DFT results

At the rev-vdW-DF2 level, O in place of one Rh atom 2.3 Å below the Al/Rh-terminated RhAl(110) surface (O relaxes off the site) (remark: this method missed its lab check on pure metals; metastable, as the impurity lies over 1 eV lower away from the site) shows a substitution energy of O for Rh (O referenced to gas-phase H2O minus H2, Rh to solid Rh) of 2.24 eV. At the BEEF-vdW on rescaled rev-vdW-DF2 geometries level, W in place of one Co atom 3.8 Å below the Si-terminated CoSi2(111) surface (W relaxes off the site) (remark: the same calculation in rev-vdW-DF2 missed its lab check on pure metals; the thin clean slab is slightly more stable with its upper planes slid) shows an energy to replace one cobalt atom with tungsten, using solid tungsten and ferromagnetic solid cobalt as reservoirs of 2.47 eV. According to BEEF-vdW on rescaled rev-vdW-DF2 geometries, the hexagonal MoSi2(10-11) surface (Si-terminated) containing one Ru-on-Mo point defect at a depth of 1.2 Å (remark: the same calculation in rev-vdW-DF2 missed its lab check on pure metals) has a formation energy of substitutional Ru on the Mo site (referenced to the elemental solids) of -0.38 eV and an impurity segregation energy, E(this site) − E(same site type 4.6 Å deep) of -0.54 eV. According to BEEF-vdW on rescaled rev-vdW-DF2 geometries, I substituting for one Al atom in the outermost atomic layer of Al-terminated RuAl(100) (remark: the same calculation in rev-vdW-DF2 missed its lab check on pure metals; metastable, as the impurity lies lower away from the site) has a formation energy of substitutional I on the Al site relative to HI(g) − 1/2 H2(g) and Al(s) of 1.21 eV and an impurity segregation energy, E(this site) − E(same site type 5.8 Å deep) of -2.13 eV. At the BEEF-vdW on rescaled rev-vdW-DF2 geometries level, the Ti5Si3(0001) slab with one F atom substituted at the Si site 5.1 Å below its Si/Ti-terminated surface (F moves off-site on relaxation) (remark: the same calculation in rev-vdW-DF2 missed its lab check on pure metals; run without spin, though it may be magnetic) shows a formation energy of substitutional F on the Si site relative to HF(g) − 1/2 H2(g) and Si(s) of 2.38 eV. According to BEEF-vdW on rescaled rev-vdW-DF2 geometries, N in place of one Ti atom 4.2 Å below the TiN(100) surface (N moves off-site on relaxation) (remark: the same calculation in rev-vdW-DF2 missed its lab check on pure metals; run without spin, though it may be magnetic) has an E_form(N_Ti) with respect to NH3(g) − 3/2 H2(g) and solid Ti of 7.33 eV. At the BEEF-vdW on rescaled rev-vdW-DF2 geometries level, the Hf_Ti defect 2.2 Å below the Ti(0001) surface (remark: the same calculation in rev-vdW-DF2 missed its lab check on pure metals; magnetic, but relaxed without spin) shows a formation energy of substitutional Hf on the Ti site (referenced to the elemental solids) of 0.20 eV. According to r²SCAN+rVV10 on rescaled rev-vdW-DF2 geometries, W in place of one N atom 4.8 Å below the N-terminated ε-TaN(10-11) surface (W moves off-site on relaxation) (remark: the same calculation in rev-vdW-DF2 missed its lab check on pure metals; metastable, as a structure with a displaced host atom lies over 1 eV lower) has a substitution energy (W taken from solid W, N returned to gaseous NH3 minus 3/2 H2) of 10.36 eV.